DFT (r2SCAN) gives C8MoNb4Si3 in P3m1 a formation energy of 0.05 eV per atom.
vdW-DF gives PtY3Zn2 in P-3m1 a formation energy of -0.76 eV per atom.
r²SCAN+rVV10 predicts that ReSe4Sn in P2/m has a formation energy of -0.26 eV per atom.
DFT-LDA gives InSnBi in I4mm (remark: doubtful: it includes the strain energy of another functional's geometry) a formation energy of 0.06 eV per atom.
DFT (PBEsol) predicts that Co2GaNb2Sb in I-42d has a formation energy of -0.44 eV per atom.
DFT (PBEsol) gives B2Fe3Sc in P6/mmm a formation energy of -0.48 eV per atom.
DFT (r2SCAN) predicts that Al3MoSc2Ti2 in I-4m2 has a formation energy of -0.38 eV per atom.
MACE-MPA-0 (machine-learned potential) predicts that BiCa2O6Ta in C2/m has a formation energy of -2.69 eV per atom.